Within DFT-PBEsol, tungsten replacing gold at the pure edge (1/2)⟨110⟩ dislocation in Au (gold) (space group No. 225) (Burgers vector b = 1/2⟨110⟩, ξ = ⟨112⟩, glide on (111), linear defect density of 1 per 10.0 Å) is found to have a nearest-neighbor distance of W at the dislocation core of 2.74 Å, a net charge of W at the dislocation core from Löwdin population analysis of -0.20 e, a separation between the most favourable binding site and the centre of the dislocation core of 0.9 Å and a percentage excess in Voronoi volume at its preferred site in the pristine core of -1.0 %.